{"compound": "clean monoclinic HfO2(001)", "system": "ordered monolayer of the alcohol C18H38O (R-OH → RO* + H*, R = octadecyl, H* on a surface anion)", "method": "BEEF-vdW on rev-vdW-DF2 geometries", "remark": "this kind of calculation missed its lab check", "grafting density σ with the lower energy per molecule (tested at 2.53 and 3.79) [molecules/nm²]": 2.53}
{"compound": "bare Co(0001) substrate", "system": "ordered monolayer of the phosphonic acid C8H19O3P (R-PO(OH)2 → RPO3* + H2, R = octyl)", "method": "rev-vdW-DF2", "remark": "this kind of calculation missed its lab check", "packing density with the lowest energy per molecule among 3.17, 3.81 and 4.76 [molecules/nm²]": 4.76}
{"compound": "adsorbate-free anatase TiO2(101)", "system": "ordered monolayer of the thiol C6H6S (R-SH → RS* + H*, R = phenyl, H* on a surface anion)", "method": "optB88-vdW on rev-vdW-DF2 geometries", "remark": "this kind of calculation missed its lab check; at one density or more, protons moved, so the layer isn't quite the equation's product", "packing density with the lowest energy per molecule among 2.58, 3.45 and 5.17 [molecules/nm²]": 2.58}